Simulation summary

GeS (germanium(II) sulfide), 2D form, at the lattice parameters of GeSe; hybrid DFT (HSE06); electron affinity: 3.34 eV
CoSO4 in Pnma; PBE+U; formation enthalpy: -1.75 eV per atom; vs observed: formation enthalpy -867.9 kJ/mol (298 K)
D022 tantalum trialuminide, -2% uniaxial deformation along [110]; DFT (PBEsol); average transverse strain: 0.275 %
Mn3AuZn2 in P-3m1; DFT (PBEsol); near-Fermi-level density of states (DOS, window half-width ≈ 0.2 eV): 0.793 states/eV per atom; spin polarisation near the Fermi level: -52.60 %; maximum local spin moment: 3.343 Bohr magnetons
SrSnS₃ in No. 62, +4.5% axial strain along [100] at fixed cross-section; DFT (PBEsol); mean NN distance: 2.646 Å; d_min(Sn–first shell): 2.471 Å; longest Sn–neighbour distance in the first coordination sphere: 2.637 Å
TiSi₂O₆ in No. 21, (100)-plane biaxial strain: -0.75%; optB88-vdW; mean atomic volume: 15.6 A^3/atom
Pb2SeTe in R-3m; DFT (LDA); mean atomic volume: 30.4 A^3/atom
ordered Si₀.₅Ge₀.₅ in No. 187, (101̄0)-plane biaxial strain: -0.5%; DFT (LDA); softest optical mode frequency at q = 0 (negative if unstable): 69.97 cm⁻¹